Computed values

* cotunnite-type CaF2: PET-OMAD-S (machine-learned potential) minimum optical phonon frequency ω_min at the Γ point (imaginary modes negative) 83.39 cm^-1